Simulation summary

[HSE06] Ba2PtTiSe6 (P-3m1): theoretical band gap = 0.76 eV